Calculated properties

When CrLiGe2O6 (C2/c) is calculated with r2SCAN+U (remark: has imaginary modes), the most imaginary phonon frequency is -95 cm-1, the highest phonon frequency is 951 cm-1 and the highest longitudinal phonon frequency at gamma is 949 cm-1.